Calculated properties

formula & system & functional & minimum Mg-Mo internuclear distance [Å] & Bader charge on the magnesium solute [e] & GB expansion along the plane normal, referenced to the clean GB [Å] \\
\hline
Σ5 (001) twist bicrystal of bcc Mo with Mg at the interface & solute in place of Mo, solute density per area 1.01 nm⁻² & r²SCAN & 2.73 & 1.56 & 0.03 \\